First-principles data

[RPBE on rescaled r2SCAN geometries] WC in P-6m2, free-standing 1.28 nm thick (0001) film, 9 atomic layers, both faces W-terminated, with 6.8 O atoms/nm² adsorbed in an ordered layer on the top face, 300 K, current along [1-100] (remark: not checked against measurements): ballistic conductance per width (Fermi level shifted by -0.2 eV) = 5.90 G₀/nm, ballistic conductance per width (Fermi level shifted by -0.1 eV) = 5.81 G₀/nm, ballistic conductance per width (Fermi level shifted by +0.1 eV) = 5.44 G₀/nm, ballistic conductance per width (Fermi level shifted by +0.2 eV) = 5.32 G₀/nm
[ωB97M-V/SMD//B3LYP-D4 with no outer waters and a literature proton hydration energy] the aqueous equilibrium [Au(CH3N5)(OH)(H2O)2]²⁺ ⇌ [Au(CH3N5)(OH)2(H2O)]⁺ + H⁺, ligand, in any protonation state: 5-aminotetrazolate (remark: this method missed its lab check; the method's mean absolute error on like measurements is 4.1 log units): pKa at 25 °C = -9.6, standard Gibbs energy of reaction at 25 °C = -54.9 kJ/mol
[r2SCAN+rVV10 on rev-vdW-DF2 geometries] bare wurtzite ZnO(10-10), ordered monolayer of the alcohol C12H26O (R-OH → RO* + H*, R = dodecyl, H* on a surface anion), 2.98 molecules per nm², 1 per cell (remark: this kind of calculation missed its lab check; such changes were mostly too negative): change in work function on coating (the step in the vacuum level, with no band bending) = -0.72 eV
[harmonic transition-state theory on RPBE//rev-vdW-DF2] cyclo[C(CHCH3)CHCHCHCH](ads) → cyclo[C(CHCH2)CHCHCHCH](ads) + H(ads) on Ni/Si-terminated NiSi(010), axes ordered b < a < c: log10 of the forward rate constant in s⁻¹ (200 °C) = -2.9, log10 of the forward rate constant in s⁻¹ (300 °C) = -0.2, log10 of the forward rate constant in s⁻¹ (400 °C) = 1.7, log10 of the backward rate constant in s⁻¹ (300 °C, per site at unit coverages) = 0.4, log10 of the reaction probability per collision from the gas (300 °C) = -7.2
[RPBE on r2SCAN geometries] cubic zirconium(III) nitride in Fm-3m, Bi_Zr center, element-rich limits at μi = μi(pure element) or where a vacancy formation energy reaches zero, other compounds neglected (remark: not checked against measurements): solution energy (Zr-rich, Bi from bulk Bi) = 6.64 eV, solution energy (N-rich, Bi from bulk Bi) = 4.67 eV
[HISS + one-dimensional multiphonon theory with HSE06 coupling] elemental silicon-I, Si_i–Ge_Si, net spin moment: 1 μB for charge +1, 0 μB for charge 0, metastable defect configuration for charge 0 (remark: one charge is never the lowest (negative U); it has rearranged away from the named sites; the carrier changes its orbital on the way; one vibration describes it poorly; from an extrapolated curve; such values missed their lab check badly, and real capture can be far faster): direct multiphonon capture cross-section at 300 K (hole capture at charge 0) = 2e-16 cm²
[transition-state theory on rev-vdW-DF2 with r2SCAN+rVV10's prefactor] a single Ti adatom on monolayer MoSe2 (remark: the same calculation in r2SCAN+rVV10 missed its lab check on barriers; a closer site of lower spin may have been missed): rate per path of hopping in the easiest direction (25 °C) = 31000 s⁻¹, rate per path of hopping in the easiest direction (100 °C) = 1.7e+06 s⁻¹, rate per path of hopping in the easiest direction (250 °C) = 1.5e+08 s⁻¹, rate per path of hopping in the easiest direction (400 °C) = 1.9e+09 s⁻¹
[r2SCAN+rVV10] clean GaAs(001) with the c(4×4)β reconstruction, reaction H2Se(g) → SeH* + H* (dissociative adsorption) at the two atoms of one dimer (bare As and bare As), at the center dimer of a dimer block, 1.28 nm² supercell (remark: not checked against measurements): adsorption energy before reaction (negative if bound) = -0.24 eV, reaction energy (from the separated reactants to the product) = 0.60 eV